Computed values

LaSiP3 (No. 14), (0 0 1) face, terminated by P over Si, from the bulk band edges by r²SCAN -> VBM depth below vacuum 5.03 eV
ZnGaAlTe4 (zinc gallium aluminum telluride) (No. 82), (1 1 0) face, terminated by half a layer of GaTe2 over Te by r2SCAN+rVV10 -> averaged surface energy E_surf 0.59 J m⁻², height of occupied surface states above the valence-band maximum (VBM) 0.48 eV, mean tensile surface stress averaged over in-plane directions 0.1 N/m
C14 TiZn2, (0001) face, terminated by 3 Zn over Ti and, on the other side, terminated by Ti over Zn by r²SCAN -> averaged surface energy E_surf 1.76 J m⁻², mean tensile surface stress averaged over in-plane directions 1.8 N/m
2H-molybdenum disulphide (No. 194), H_i, optimal growth conditions for forming the defect by r2SCAN+rVV10 with HSE06 band edges -> defect formation energy ΔHD,q (q = +1, EF = EV) 1.29 eV, defect formation energy ΔHD,q (q = 0, EF = EV) 2.27 eV, defect formation energy ΔHD,q (q = -1, EF = EV) 3.42 eV
RuMo2Se4 (ruthenium molybdenum selenide) (No. 2), v_Mo, 2i position, fractional coordinates 0.26, 0.46, 0.59 by r2SCAN with HSE06 band edges (remark: further charges may be stable) -> E(1-/2-) - E_VBM 0.55 eV, E_CBM - E(1-/2-) 0.37 eV
8H-silicon carbide, Co_Si, Wyck. 2b, frac. coords. 1/3 2/3 0.12 by r2SCAN with HSE06 band edges -> no-phonon line energy for hole trapping by the defect in charge state 0 1.35 eV, lattice relaxation energy for hole capture by the 0 charge state 0.27 eV, ⟨ħω⟩ (h⁺ capture, initial q = 0) 86 meV, lower bound on the Huang–Rhys factor S for hole capture in charge state 0 3.1, classical activation energy for non-radiative capture of a hole by the defect with charge 0 1.09 eV, luminescence peak if a centre of charge 0 captures a hole radiatively 1.08 eV
InGa2As3 (indium gallium arsenide) (No. 9), Si_Ga, site at 0.0 0.42 -0.0, multiplicity 4, Wyckoff letter a by r2SCAN+rVV10 with HSE06 band edges -> E(1+/0) - E_VBM 1.00 eV, E_CBM - E(1+/0) 0.00 eV
CaCuAs (P63/mmc), (0001) surface, ending in half a plane of Ca over CuAs by r²SCAN (remark: The ionisation energy lies outside the usual range, so it may be wrong) -> surface energy 1.11 J m⁻²